ωB97M-V//ωB97X-D3(BJ) gives gaseous Ta(NMe2) (name: (dimethylamido)tantalum) a Ta 5d character of the added electron's orbital in the geometry-optimised anion of 98 % and a r_rms (added-electron orbital, anion at its optimized geometry) of 1.5 angstrom.

LAK on r2SCAN geometries predicts that a Ga atom (bonded to 5 O at 1.92 to 2.06 Å) in amorphous In-Ga-Zn oxide (In:Ga:Zn = 3:1:1) (defect-free, quenched sample 2) (remark: such values missed their lab check; a learned potential made the glass) has a ⁷¹Ga quadrupole coupling C_Q (eQV_zz/h) of 9.6 MHz.

transition-state theory on r2SCAN+rVV10 (no better than guessing on published processes) gives the initial uptake of bis(ethylcyclopentadienyl)ruthenium after the inhibitor tris(dimethylamino)(methyl)silane (100 Pa; a layer with a one-molecule gap in each cell wherever it stays, which leaves SiOCH with none) on Cu(111) (bare) versus SiOCH, represented by methylated amorphous SiO₂ with 2.8 Si–CH₃ and 1.4 OH per nm² (precursor partial pressure 10 Pa) (remark: this method missed its lab check on sticking probabilities; first steps on ideal surfaces, not a film's selectivity; one patch of a glass that a learned potential made; the limits are for a further step that takes 1 s or no time; the slab may have a lower form; this approach missed its lab check on selectivity; uptake on Cu(111) may be too high; uptake on SiOCH may be too high) a lower limit of log_10[R_uptake(Cu(111))/R_uptake(SiOCH)] at 150 °C of 16.4 and an upper limit of log10 of the uptake rate on Cu(111) over that on SiOCH at 150 °C of 22.8.

CCSD(T)//ωB97X-D3(BJ) predicts that the gas-phase dissociative electron attachment e⁻ + VO(NH2)3 → V(NH2)3 + O⁻ (remark: not checked against measurements; some of this molecule's thresholds have a large triples correction) has a thermodynamic threshold energy at 0 K of 5.33 eV.

r2SCAN-D4//ωB97X-D3(BJ) gives the gas-phase dissociative electron attachment e⁻ + BH2(OSiMe3) → BH(OSiMe3)⁻ (rearranged) + H (remark: not checked against measurements) a thermodynamic threshold energy at 0 K of 2.93 eV.

transition-state theory with Eckart tunneling on r2SCAN-D4//ωB97X-D3(BJ) gives the gas-phase protolysis Cu(Me-amd) + N2H4 → Cu(NH2NH) + HMe-amd (HMe-amd: N,N'-dimethylacetamidine, Me-amd: N,N'-dimethylacetamidinate) (remark: the same calculation in ωB97M-V missed its lab check on rates; in ωB97M-V at 300 °C it's limited by the products' separation, so only an upper bound; overstated, as the saddle lies below the reactants; the pair may be trapped as a complex) a log₁₀[k∞(100 °C)/(cm³ molec⁻¹ s⁻¹)] of -15.2, a log₁₀[k∞(200 °C)/(cm³ molec⁻¹ s⁻¹)] of -13.7, a log₁₀[k∞(300 °C)/(cm³ molec⁻¹ s⁻¹)] of -12.7 and a log₁₀[k∞(400 °C)/(cm³ molec⁻¹ s⁻¹)] of -11.9.

r2SCAN-D4//ωB97X-D3(BJ) predicts that the reaction RhH(OAc)₂(g) → RhH(OAc)(g) + OAc(g) (remark: not checked against measurements) has an energy required to break the bond at T = 0 K of 4.08 eV.

HSE06 on r2SCAN geometries gives an O atom (bonded to 3 In and 1 Zn; 3.38 Å from the defect) at interstitial H (charge -1; as a hydroxyl; nearest metals Ga at 2.3 Å, Zn at 2.4 Å, Zn at 2.5 Å, Ga at 2.6 Å and In at 2.8 Å) in amorphous In-Ga-Zn-O (In:Ga:Zn = 1:1:2) (remark: such values missed their lab check; a learned potential made the glass; metals trap two of the electrons, and in HSE06 such forms are almost never as stable as charge +1; includes a lasting rearrangement of the glass) a NQCC C_Q for ¹⁷O of -1.39 MHz.

r2SCAN+rVV10//rev-vdW-DF2 gives the reaction 5 Ni(EtCp)2(g) + 3 AlI3(g) → Ni5Al3(s) + 10 cyclo[C(CHCH3)CHCHCHCH](g) + 5 H2(g) + 9/2 I2(g) (remark: this method missed its lab check, putting depositions too far uphill) an electronic contribution to the reaction energy of 14.86 eV, a reaction free energy ΔG(T = 200 °C, pi = 1 bar for each gas) of 5.79 eV, a reaction free energy ΔG(T = 300 °C, pi = 1 bar for each gas) of 4.22 eV and a reaction free energy ΔG(T = 400 °C, pi = 1 bar for each gas) of 2.63 eV.

B2GP-PLYP-D3(BJ)//ωB97X-D3(BJ) predicts that the gas-phase dissociative ionization e⁻ + Ru(PF3)2 → Ru(PF3) + PF3⁺ + 2 e⁻ (remark: not checked against measurements; a ground state's spin is unsure) has a thermodynamic threshold energy at 0 K of 13.01 eV.

r²SCAN gives C on O's site next to C on O's site in α-Al2O3 (R-3c) (charge -2, atom: C with 4 Al at 1.86 to 2.20 Å and 1 C at 1.90 Å, part of the defect) a ground-state q_Bader(C) of -2.25 e.

PBEsol ΔSCF on r2SCAN+rVV10 geometries gives a C atom (in C4H13N2Si; bonded to 3 H and N; one of 4 alike) of the adsorbed product of the step O-H* + SiH(NMe2)3 → O-SiH(NMe2)2* + HNMe2 on α-cristobalite SiO₂(101) with 4.9 Q³ silanols/nm² (surface concentration Γ = 0.61 nm⁻²) (remark: its lab check passed, but had no case like this; the product may have lower forms) a C 1s core-electron binding energy (CEBE) from the adsorbate-free substrate's vacuum level on a scale anchored to one measured line of 291.15 eV.

RPBE on rescaled r2SCAN geometries gives a freestanding 0.49 nm thick membrane with (112̄0) surface orientation, made of hexagonal molybdenum phosphide (P6̄m2) (thickness of 3 atomic planes) a N(EF) of 0.340 states/(eV atom).

r2SCAN+rVV10 predicts that FE KNbO₃ (tetragonal, P4mm, (001) orientation) contacted on both sides by VN(001) electrodes shorted together (17 cation planes thick, ending in NbO2, rock-salt VN strained to fit the film, abrupt single-domain model) (remark: this method missed its lab check; sensitive to the k-mesh; carriers spilled into the film in r2SCAN+rVV10, so barriers and fields reflect a pinned band edge, not the interface; includes any change in the interface's bonding) has a ferroelectric modulation of the electron barrier height (polarisation away from minus towards the electrode) of 0.03 eV, an electron barrier change ΔΦn upon switching, scaled to the thick-film limit (polarization away from the electrode minus toward it) of 0.03 eV and an effective screening length of the metal–ferroelectric interface of 0.003 angstrom.

r²SCAN gives polar orthorhombic ZrO₂ (space group Pca2_1) with 9.38% of the cations replaced by Y and 9.38% by V (unstressed, one Zr₂₆Y₃V₃O₆₄ special quasi-random structure, single-domain, long axis labelled 1, positive 3 along the polarization relative to the fluorite parent phase) (remark: not checked against measurements; the polar phase is strongly distorted) a stiffness coefficient C11 of 233 GPa, a stiffness coefficient C22 of 333 GPa, a stiffness coefficient C33 of 354 GPa, a stiffness coefficient C23 of 129 GPa, a stiffness coefficient C13 of 77 GPa and a stiffness coefficient C12 of 91 GPa.

ωB97X-D3(BJ) predicts that the transition state of the gas-phase reaction Si(CH3)3(N(CH3)2) + cyclo[NHSiH2NHSiH2] → Si(CH3)3(NHSiH2NHSiH2N(CH3)2) (singlet path; second reactant: a molecular model of a silazane ring of two Si; surface modeled: silicon nitride) has a Si-N distance (longer forming bond) of 1.98 Å and a Si-N Mayer bond order (longer forming bond) of 0.70.

transition-state theory on optB88-vdW//r2SCAN+rVV10 predicts that the reaction [C6H5N]H* + MoO2Cl2 → [C6H5N]MoO2Cl* + HCl at a full inhibitor layer of aniline (bound by aniline → C6H6N* + ½ H2; 2.6 per nm²) on pristine Mo(110) (supercell area 1.54 nm², p_gas = 10 Pa) (remark: not checked against measurements; the adsorbed precursor is ionized, so this holds only at about one per cell; with estimated vibrations) has a base-10 logarithm of the per-site net rate in s⁻¹ at 250 °C, assuming no competing reactions of -6.5, a base-10 logarithm of the per-site net rate in s⁻¹ at 400 °C, assuming no competing reactions of -5.3 and a base-10 logarithm of the per-site net rate in s⁻¹ at 550 °C, assuming no competing reactions of -4.5.

HSE06 on r2SCAN geometries gives an O atom (neighbours Ga at 1.89 Å (which has 4 O), Ga at 1.94 Å (4 O), In at 2.18 Å (5 O), Zn at 2.28 Å (4 O); 2.11 Å from the defect) at an O vacancy (charge +1; the missing O was bonded to 1 In, 1 Ga and 1 Zn; nearest metals Zn at 1.7 Å, Ga at 1.9 Å, In at 2.6 Å, Ga at 3.0 Å and Ga at 3.0 Å) in amorphous In-Ga-Zn-O (In:Ga:Zn = 1:3:2) (remark: a learned potential made the glass; this form is never the stable one in HSE06) a l = 0 component of the spin population in the atom's PAW augmentation sphere of 0.008 electrons and a p contribution to the atom's net spin in its projector augmented-wave (PAW) sphere of 0.036 electrons.

PBEsol gives the polar Pca2₁ phase of HfO₂ with 12.5 cat.% Y and compensating vacancies on 3.12% of O sites ((001) film, 0% biaxial strain, Hf₂₈Y₄O₆₂ SQS cell, single domain, axis 1 = long axis, axis 3 ∥ P (fluorite reference)) (remark: not checked against measurements) an out-of-plane d33,f of a substrate-clamped film of -1.70 pm/V.

harmonic transition-state theory on RPBE//rev-vdW-DF2 gives the reaction of adsorbed MoO(NH₃)Cl₄ to form adsorbed MoO(HCl)(NH₂)Cl₃ at the molybdenum/nitrogen-terminated (001) face of beta-phase Mo₂N (remark: a lower minimum than the products' lies just after the saddle) a 300 °C reverse rate constant, log10(k/s⁻¹) of 5.7.

PBEsol on r2SCAN+rVV10 geometries gives a shorted capacitor of polar (Pca21) ZrO2 (001) between Ti-ended TiN(111) electrodes (6 cation planes thick, rock-salt TiN strained to fit the film, abrupt single-domain model, polarization counted from cubic fluorite) (remark: the same calculation in r2SCAN+rVV10 missed its lab check; the film is so thin that its interfaces distort its middle; includes any change in the interface's bonding) a ferroelectric modulation of the electron barrier height (polarisation away from minus towards the electrode) of 0.23 eV.

r2SCAN+rVV10 predicts that ZrO₂, polar orthorhombic phase (Pca21) ((001)-oriented film, -2% biaxial strain) has a CN_eff(Zr) of 6.8, an average bond length of Zr of 2.131 angstrom, a CN_eff(O) of 3.4 and an average bond length of O of 2.129 angstrom.

r²SCAN predicts that C11b WSi₂ with S substituted on Si sites at the (103)[010] symmetric tilt grain boundary (Γ = 1/1.00 atoms/nm²) (remark: not checked against measurements) has a Rice-Wang ΔW_sep per solute, most favorable free-surface site on either side of the fracture (< 0 embrittling) of -3.12 eV, a ΔW_sep (solute at its lowest-energy fracture-surface site) of -0.50 J/m² and a free surface segregation energy E_seg (bulk WSi₂ substitutional reference, solute in its lowest-energy site on either fracture surface, exothermic negative) of -3.94 eV.

r2SCAN with semicore states predicts that an In atom (bonded to 6 O at 2.04 to 2.30 Å) in amorphous In-Ga-Zn-O (In:Ga:Zn = 5:1:3) (quenched structure 2, no defects) (remark: such values missed their lab check, which had only other elements; a learned potential made the glass) has a ¹¹⁵In nuclear quadrupole coupling constant (C_Q) of -218 MHz.